{"compound": "InAlB₂N₄", "space_group": "Pmm2", "system": "V_B (q = 0) center, 32-site supercell", "method": "r2SCAN", "mean outward shift of the defect site's first shell of neighbours [Å]": 0.496, "largest shift of a host atom [Å]": 0.586}
{"compound": "Ag₂CdSiSeTe₃", "space_group": "Cm", "system": "Te_Se (q = 0) center, 32-site supercell", "method": "r2SCAN", "mean outward shift of the defect site's first shell of neighbours [Å]": 0.132, "largest shift of a host atom [Å]": 0.165}